Simulation summary

Task: estimate the SCAN+rVV10 result for Zr2GaN (P63/mmc) (on the lattice of Ti2GaN).
Answer: DOS within ~0.2 eV of EF 0.252 states/eV per atom